First-principles data

| Compound | Space group | System | Method | Result |
|---|---|---|---|---|
| tetragonal BaY2Ag3 | P4/mmm | - | r2SCAN | modulus of elasticity in shear 19.9 GPa; Young's modulus of elasticity 52.9 GPa; Poisson ratio 0.33; volumetric mass density 6.64 g/cm^3; bulk modulus (K) 51.1 GPa; universal elastic anisotropy index 0.44 |
| Y4MgZnAl2 | R-3m | - | r2SCAN | bare conduction-electron plasma energy E_p 2.87 eV; minimum unscreened ħω_p over polarizations 2.76 eV; lowest plasmon frequency 12.95 eV; solar absorptivity of the opaque material 46 %; luminous transmittance of a 10 nm thick film 20 %; width of the photon-energy range with hyperbolic dispersion 0.00 eV |
| tetragonal La4SnSb2 | I-42d | - | r2SCAN+rVV10 | absorptive part of the interband relative permittivity at 3 eV 11; absorptive part of the interband relative permittivity at 5 eV 8.9 |
| tetragonal Y4Ru3Cu | P4/mmm | - | r2SCAN | lightness in the CIE L*a*b* color space 77; a* 2; CIELAB b* 7; chroma (C*_ab) 7 |
| orthorhombic Sr2Ru2Rh3B4 | Fmmm | Ru-99 Moessbauer spectrometry | r2SCAN | Ru Mössbauer shift δ (w.r.t. Ru metal) -0.06 mm/s; Mössbauer quadrupole coupling of ruthenium 1.06 mm/s; principal component of the electric field gradient at the ruthenium site 13.6 ×10²¹ V/m²; electric field gradient asymmetry η at the ruthenium nucleus 0.35 |
| tetragonal tungsten silicide | - | - | r2SCAN | number of electrons in occupied 5d states per W atom 5.5; W 5d-band center vs. E_F (occupied states) -3.43 eV; number of electrons in occupied 3p states per Si atom 2.7; Si 3p-band center vs. E_F (occupied states) -5.19 eV |
| RbCu3O2 | P-3m1 | - | r2SCAN | B/G 2.27; speed of longitudinal sound waves 2.73 km/s; sound velocity v_T (shear mode) 1.44 km/s; average speed of sound 1.61 km/s; T_D 178 K; κ_min 0.43 W/(m·K) |
| tetragonal PuSe2 (plutonium diselenide) | P4/nmm | - | r2SCAN | average Bader volume per Pu atom 20.2 Å3; average Bader volume per Se atom 25.8 Å3 |